Simulation summary

## zirconium(III) nitride (ZrN) in Fm3̄m, unsupported (111) film with a thickness of 1.19 nm, made, thickness 9 atomic layers, two Zr-terminated surfaces, T = 300 K, I ∥ [12̄1]
PBEsol on rescaled r2SCAN geometries results
remark: not checked against measurements
ballistic conductance per width (Fermi level shifted by -0.2 eV): 12.0 G₀/nm
ballistic conductance per width (Fermi level shifted by -0.1 eV): 11.3 G₀/nm
ballistic conductance per width (Fermi level shifted by +0.1 eV): 9.78 G₀/nm
ballistic conductance per width (Fermi level shifted by +0.2 eV): 10.1 G₀/nm

## fluorinated α-Al2O3(1-102), with 8.2 terminal F and 8.2 bridging F per nm², surface O atom (bonded to 4 Al; 2.4 Å below the surface's top heavy atom; one of 10 alike)
r2SCAN on r2SCAN+rVV10 geometries results
remark: the surface is metastable, as it has a lower form
Bader charge of O (ground state): -1.67 e
Bader charge of O (with the core hole, counting its charge): -0.95 e

## vacancy of Hf beside a vacancy of S in free-standing monolayer 1T-HfS2
rev-vdW-DF2 results
most stable charge with Fermi level in mid gap: 0.00 e

## VSi2 in P6222, H migration by the interstitial mechanism, no tunneling, in the fastest direction, along [001], under 1 bar of H2, as if the solution stayed dilute and no compound formed
PBEsol + harmonic transition-state theory on rescaled r2SCAN geometries and vibrations results
remark: not checked against measurements
log10 of the permeability in atoms/(m s) (100 °C): 3.7
log10 of the permeability in atoms/(m s) (400 °C): 10.5
log10 of the permeability in atoms/(m s) (800 °C): 13.6

## an extra Ge atom in amorphous SiO2, charge +3, mean over cells' lowest sites
r2SCAN results
remark: a learned potential made the glass; charge or spin leaves the guest in some cells
Bader charge of Ge: 1.78 e
net spin moment: 1 μB

## H₃PO₄ attack on a GaF₂(H₂O)-OGa(OH)₂(H₂O) cluster representing Ga₂O₃ with Ga–O bond rupture in aqueous medium, explicit solvation by 3 further H2O, 1 mol dm⁻³ etchant, mechanism in which the metal first coordinates the new ligand
ωB97M-V/C-PCM//B3LYP-D4 results
remark: this method missed its lab check; includes the metal's uptake of water; the metal may hold too few waters; forms with a further bridge, which can be much lower, were left out
Gibbs energy of the product complex relative to the separated reactants (25 °C): -15.0 kJ/mol

## reaction Ru(tmm)(CO)3* → Ru(CH2C(CH)CH2)(CO)3* + H* on Ru(0001) precovered with 3.8 NH per nm², 1.59 nm² cell, tmm: trimethylenemethane
rev-vdW-DF2 results
remark: this method missed its lab check on clean surfaces' barriers; an adsorbed state may be short-lived
activation barrier from the adsorbed reactant: 0.38 eV

## self-trapped holes (a peroxide at charge +2) in amorphous In-Zn oxide (In:Zn = 1:3)
HSE06 (relaxed in HSE06) results
remark: a learned potential made the glass; not checked against measurements, and a related check on crystals missed
standard deviation over sites at the top of the valence band of the transition level (+2/0): 0.24 eV
standard deviation over sites at the top of the valence band of the transition level (+2/+1): 0.22 eV
standard deviation over sites at the top of the valence band of the transition level (+1/0): 0.30 eV
standard deviation over sites at the top of the valence band of the transition level above valence band (+2/0): 0.20 eV
standard deviation over sites at the top of the valence band of the transition level above valence band (+2/+1): 0.19 eV
standard deviation over sites at the top of the valence band of the transition level above valence band (+1/0): 0.26 eV

## bare TiN(100), bis(cyclopentadienyl)ruthenium adsorbed on a full inhibitor layer of butanethiol (bound by BuSH → C4H9S* + ½ H2; 5.6 per nm²), 1.78 nm² cell, gas at 10 Pa
transition-state theory on rev-vdW-DF2//r2SCAN+rVV10 results
remark: not checked against measurements; the reference layer relaxed to a lower form; with estimated vibrations
log10 of the equilibrium fractional coverage by the intact molecule, ignoring reactions (250 °C): -9.4

## ZnInGaO4 in R3m, Y on Zn's site, ordered model, charge +1, no free-carrier scattering, 1e20 defects/cm³
HSE06 (partly with r2SCAN force constants) + T-matrix and Boltzmann transport results
remark: the same calculation in r2SCAN missed its lab check on dopants that give free carriers; the defect's scattering is probably a little low; the real, disordered material conducts heat much less well
mean phonon-defect scattering rate from the force-constant change alone (0.5 THz): 0.030 ns⁻¹
mean phonon-defect scattering rate from the force-constant change alone (1 THz): 0.39 ns⁻¹
mean phonon-defect scattering rate from the force-constant change alone (1.5 THz): 2.7 ns⁻¹
mean phonon-defect scattering rate from the force-constant change alone (2 THz): 7.1 ns⁻¹
mean phonon-defect scattering rate from the force-constant change alone (3 THz): 50 ns⁻¹
mean phonon-defect scattering rate from the force-constant change alone (4 THz): 19 ns⁻¹

## clean Si(001)-2×1, strained by −3.0% in its plane, neutral C atom on Si's site, 2.22 nm² cell
r2SCAN+rVV10 results
remark: includes a rearrangement of the surface; its k-points omit Γ, so the gap may be too wide
highest occupied level of the slab (with C in the third atomic layer (under a dimer row), relative to vacuum): -5.27 eV
lowest unoccupied level of the slab (with C in the third atomic layer (under a dimer row), relative to vacuum): -4.57 eV
highest occupied level of the slab (with C in the ninth atomic layer, relative to vacuum): -5.28 eV
lowest unoccupied level of the slab (with C in the ninth atomic layer, relative to vacuum): -4.60 eV

## gallium mononitride (GaN), nitrogen interstitial (Nᵢ), charge +2, spin 1/2, about C1 symmetry, nucleus: Ga with 4 N at 1.88 to 2.05 Å, 2.7 Å from the atom with the most spin
r2SCAN on HSE06 geometries results
remark: the isotropic part lacks core polarization; in a test radical the isotropic part was over 25% off the all-electron value
isotropic ⁶⁹Ga hyperfine coupling a: 90.1 MHz
axial ⁶⁹Ga hyperfine coupling b (A∥ = a + 2b): 20.9 MHz

## magnesium monoxide (MgO), oxygen monovacancy (V_O), defect charge +2, concentration 1e20 cm⁻³, carrier-phonon scattering not included
HSE06 (partly with r2SCAN force constants) + T-matrix and Boltzmann transport results
remark: the same calculation in r2SCAN missed its lab check on dopants that give free carriers; the defect's scattering is probably a little low; a lower structure may have been missed; this charge state may not be the stable one
reduction of the lattice thermal conductivity at 300 K: 21 %
added thermal resistivity at 300 K: 4.8 m K/kW

## gaseous HfCl(OH)⁺, doublet, cation of: chloro(hydroxo)hafnium
ωB97X-D3(BJ) results
Hf-Cl distance: 2.253 Å
Hf-O distance: 1.839 Å
Cl-Hf-O angle: 112 degrees

## free-standing (100) slab of tetragonal (P42/nmc) HfO₂ with 8 cation layers, indices for (a, b, c) = (3.6, 3.6, 5.2) Å, 1 H₂O(ads) per 37 Å² on each side
r2SCAN on r2SCAN+rVV10 geometries results
remark: not checked against measurements
energy of the crystal that it was cut from relative to the bulk monoclinic (P21/c) phase: 147.5 meV per cation

## reaction RhCp(CO)2(g) + 5 NH3(g) → Rh(s) + 5 HCN(g) + 2 CO(g) + 15/2 H2(g)
CCSD(T) with measured sublimation enthalpies results
reaction enthalpy at 298 K: 8.52 eV

## vapor-phase ligand metathesis of SiCl₄ with SiH₄ giving SiHCl₃ and SiH₃Cl
PBE0-D3(BJ)//ωB97X-D3(BJ) results
remark: not checked against measurements
reaction enthalpy at 298 K: 0.6 kJ/mol

## nitrided SiO₂ on the (0001) and (000-1) faces of 4H-SiC, C atom (bonded to 2 O at 1.37 to 1.39 Å and 2 Si at 1.90 to 1.92 Å; bonded to the added O; 0.5 Å into the 4H-SiC from the interface at the C face (000-1) of 4H-SiC) at interstitial O (charge 0; 0.5 Å into the 4H-SiC from the interface at the C face (000-1) of 4H-SiC) in a stack
HSE06 results
remark: one small model of the interface; a lower structure may be missing
intrinsic-atomic-orbital (IAO) charge of C (ground state): -0.09 e

## amorphous SiO₂ with 4.1 OH groups/nm², O atom (in H2HfO2; bonded to H and Hf; one of 2 alike) of the adsorbed product of the step O-H* + O-Hf(OH)3* → (O)2Hf(OH)2* + H2O (earlier: HfCl4 binds at O-H and loses Cl as HCl, then H2O replaces the grafted group's Cl with OH, releasing HCl (three times)), surface coverage 0.69 nm⁻²
r2SCAN+rVV10 results
remark: one small patch, and a learned potential made the glass; the surface is metastable, as it has a lower form; the product may have lower forms
bond length O-H: 0.95 Å
bond length O-Hf: 1.90 Å
height above the adsorbate-free surface's top heavy atom: 2.2 Å

## BN in F-43m, interstitial W, in the growth that favours it most, with chemical potentials relative to the elements of 0 eV for W
r2SCAN with HSE06 band edges results
remark: a lower state may be missing; not converged with the cell's size; an unsure finite-size correction; not checked against measurements
formation energy with Fermi level at valence band top (charge +2): 14.86 eV

## low-k organosilicate glass (SiCOH) with a 2:3 CH3:Si ratio (Si₂₇C₁₈O₄₅H₅₄ supercell), reaction Si-O + H2 → Si-H + H-O of one molecule with one Si-O bond, scission of one 1.64 Å bond chosen for its low-lying transition state, with 3 O and 1 C around the attacked silicon and 2 Si subtending 127° at the leaving oxygen
r2SCAN on r2SCAN+rVV10 geometries results
remark: not checked against measurements; the glass is a bond-switching model
energy of the molecule beside the bond before it reacts (relative to the free gas and the empty glass): 0.13 eV

## elemental silicon (Si), carbon interstitial adjacent to an arsenic substitutional (Cᵢ–As(Si)), charge 0, spin 1/2, about Cs symmetry, nucleus: Si with 1 C at 1.86 Å and 3 Si at 2.32 to 2.43 Å, 1.86 Å from the atom with the most spin
DD-PBE0 on HSE06 geometries results
remark: sensitive to the k-mesh; the isotropic part lacks core polarization
isotropic ²⁹Si hyperfine coupling a: 27.5 MHz
axial ²⁹Si hyperfine coupling b (A∥ = a + 2b): -0.14 MHz

## Si substituting for Mo at the coincidence interface of tetragonal MoSi2(110) with TiN(001), 1 antisite/1.06 nm², 6:12 surface-cell match, twist angle 1.7°, strain in TiN of 2.7% and -3.8%
PBEsol results
remark: not checked against measurements; an idealized interface, with no sites tried inside the TiN
segregation energy from a substitutional site in bulk MoSi2 (negative if bound) (most stable site): -3.43 eV

## aqueous Si(GeH3)2F-GeH3, before any attack on the bond shown by the dash
B3LYP-D4/C-PCM results
Si-Ge distance (bond to the leaving group): 2.396 Å